Formula, Case, Theory, Longest intra-adsorbate C-Si bond length [Å]
Cu(vtms) adsorbed on Al/Cu-terminated θ-CuAl2(101), "vtms: vinyltrimethylsilane, SiC5H12", rev-vdW-DF2, 1.90